Simulation summary

- stannite-type Cu₂ZnGeS₄, calcium on the copper site, sublattice concentration 1/10: r2SCAN+rVV10 ΔE_sub -1.50 eV
- 2H-NbS2 (P63/mmc), I substituting for S, 1 in 16: r2SCAN+rVV10 (remark: doubtful: the cells may differ in a second way, such as a distortion that only some of them made, so their differences needn't come from the stated change) density of states N(E) averaged over approximately E_F ± 0.4 eV 0.537 states/eV per atom
- orthorhombic Pb₂CdS₃ (Immm), neutral vacancy on the sulfur sublattice (site 2 of 2), calculated in a cell of 30 atoms: r2SCAN50 calculated largest gap near E_F 2.019 eV, calculated energy separation between the highest filled and lowest empty states 2.019 eV
- tetragonal Ba₂Cu₃Se₂O₂(100) (I4/mmm), 6.0 Å thick layer: HSE06 calculated bandgap energy 0.00 eV
- triclinic Mg₉LaGa₃ (P1̄), lead on the magnesium site (12-fold site), sublattice concentration 1/18: r2SCAN a-axis lattice constant 5.697 Å, lattice parameter b 7.610 Å, unit cell dimension c 7.648 Å, average distance from the dopant site to its 12 nearest neighbors 3.194 Å, relative change in volume per atom 1.639 %
- tetragonal RuNi₃Al₄ (P4/mmm), platinum on the nickel site (next to 8 Al and 6 Ni), sublattice concentration 1/12: r2SCAN a-axis lattice constant 2.972 Å, unit cell dimension c 11.20 Å, average distance from the dopant site to its 14 nearest neighbors 2.710 Å, relative change in volume per atom 1.397 %
- CaYAuAg (F-43m), neutral Ag-on-Au antisite, 32-atom cell: BLYP density of states N(E) averaged over approximately E_F ± 0.4 eV 0.686 states/eV per atom
- tetragonal HfNi₆Sb (P4/mmm), zirconium on the hafnium site, sublattice concentration 1/4: r2SCAN density of states N(E) averaged over approximately E_F ± 0.4 eV 0.533 states/eV per atom
- trigonal IrSF (P3m1), 2D sheet, layer count 1: HSE06+D3(BJ) calculated lowest direct bandgap 3.523 eV
- rhombohedral NiCuSn₆(112̄0) (R3̄), 9.3 Å thick layer: r2SCAN WF 4.38 eV
- α-Li₂O, arsenic on the oxygen site, sublattice concentration 1/16: WC calculated largest gap near E_F 2.818 eV, calculated energy separation between the highest filled and lowest empty states 0.000 eV [lab value: undoped Li2O (Fm-3m): band gap = 8.0 eV (single crystal)]
- rhombohedral Y₂BiTe(112̄0) (R3̄m), 10.9 Å thick layer: r2SCAN+D3(BJ)-ATM+SOC (remark: doubtful: it includes the strain energy of another functional's geometry) surface energy 0.99 J/m^2
- rhombohedral PbAt₂ (R3̄m), 2D sheet, thickness of 3 layers: r2SCAN+rVV10 IP 5.93 eV
- orthorhombic CaPdO₃ (Cmcm), neutral vacancy on the oxygen sublattice (4-fold site), calculated in a cell of 30 atoms: HSE06 calculated largest gap near E_F 0.867 eV, calculated energy separation between the highest filled and lowest empty states 0.867 eV
- monoclinic In₄Ga₄PSb₇ (Pm), lead on the gallium site (site 1 of 4), sublattice concentration 1/8: PBEsol calculated energy separation between the highest filled and lowest empty states 0.000 eV
- AuCuSeS3 (P21/m), (001) surface, 22.9 Å film: HSE03+SOC calculated bandgap energy 1.12 eV